[r²SCAN+rVV10] charge-compensated La/Ga co-doped polar orthorhombic ZrO2 (Pca2_1) with La on 6.25% and Ga on 6.25% of cation sites and vacancies on 3.12% of O sites, σ = 0, single SQS configuration, Zr28La2Ga2O62 (remark: the polar phase is strongly distorted): effective coordination number around La = 7.3, d_mean(La), bond length = 2.427 Å, effective coordination number around Zr = 6.3, d_mean(Zr), bond length = 2.134 Å, effective coordination number around Ga = 4.6, d_mean(Ga), bond length = 1.940 Å